compound & space group & functional & formation energy [eV per atom] & experiment \\
\hline
In4As3P & Pmm2 & r²SCAN & -0.38 & - \\
Hg2Sn3Se8 & C2/m & r2SCAN+rVV10 & -0.35 & - \\
V5Cr & Cmmm & r²SCAN & 0.01 & - \\
Y3BBr3 & I4132 & r²SCAN & -1.50 & - \\
CdZn15Be16Se32 & I-4 & B3LYP & -0.94 & - \\
ScRh2Cd & Fm-3m & r²SCAN & -0.67 & - \\
CrCu47Sn16 & Cm & r²SCAN & 0.04 & - \\
Na5Au4Zn4 & I4/m & r²SCAN & -0.24 & - \\
lanthanum(III) tungstate (La2W3O12) & Pbcn & r²SCAN & -2.82 & La2W3O12 (C2/c): formation enthalpy -4540 kJ/mol, or -2.768 eV/atom \\
CuIn3Se5 & P1 & HSE & -0.62 & - \\
Sc16MnAl47 & I4/mmm & r²SCAN & -0.48 & - \\
Al7SbTe16O44 & P1 & r2SCANh & -1.61 & - \\
MgHgS2 & I-42d & r²SCAN & -0.92 & - \\
Sr2F5 & Ibam & r2SCAN+rVV10 & -3.67 & - \\
Ca2Ni3O8 & C2/m & r²SCAN & -1.70 & - \\
Tm3N2 & P-3m1 & r2SCAN+D4 & -1.71 & - \\
PtBiSb & P2_13 & GGA-PBEsol & -0.36 & - \\
HfZr7 & Immm & r²SCAN & 0.03 & - \\
Cu4S3I & Pmn2_1 & r2SCAN+rVV10 & -0.25 & - \\
PbYF5 & C2/c & r²SCAN & -3.66 & - \\
Mn4Ru3Ga2 & P-1 & r²SCAN & -0.25 & - \\
Sr2AuP & P2_1/m & r2SCAN+rVV10 & -1.06 & - \\
InSbSe & C2/m & r2SCAN+rVV10 & -0.21 & - \\
Ni5Si2 & Cccm & GGA-PBEsol & -0.52 & Ni5Si2 (P321): formation enthalpy -302 kJ/mol (298 K) \\